When ErCl3 [C2/m] is calculated with DFT (PBEsol), the lattice constant a is 6.780 Å, the cell parameter along the b axis is 11.725 Å, the unit-cell parameter c is 6.767 Å and the crystallographic angle β is 108.77 deg. When Sn2Hg3K2S8 [Aea2, No. 41] is calculated with HSE06+D3, the E_f is -0.65 eV per atom.